Computed values

At the r²SCAN level, a neutral hafnium-on-aluminum antisite (next to 8 Al and 4 Hf) in monoclinic HfCr2Al5 (space group C2/m, No. 12) (32-atom cell) shows a mean outward shift of the defect site's first shell of neighbours of 0.034 Å and a largest shift of a host atom of 0.098 Å.

According to r²SCAN, a neutral missing silver atom (next to 2 Ag, 4 Cu, 2 Ni and 4 Sn) in monoclinic Ag2Cu3NiSn2 (space group Pm, No. 6) (32-atom cell) has a mean outward shift of the defect site's first shell of neighbours of -0.054 Å and a largest shift of a host atom of 0.299 Å.

At the r²SCAN level, a neutral missing selenium atom (site 4 of 7) in rhombohedral Mg3Zn4Se7 (space group R3m, No. 160) (42-atom cell) shows a mean outward shift of the defect site's first shell of neighbours of -0.055 Å and a largest shift of a host atom of 0.884 Å.

According to r²SCAN, a neutral missing tellurium atom (next to 1 Bi, 3 In and 2 Sb) in monoclinic In2BiSbTe4 (space group P2/m, No. 10) (32-atom cell) has a mean outward shift of the defect site's first shell of neighbours of -0.574 Å and a largest shift of a host atom of 3.220 Å.